compound  space group  functional  calculated Kane parameter Ep for the transition across the lowest direct bandgap [eV]
LiSr2ReO6  I4/m  r2SCAN  0.00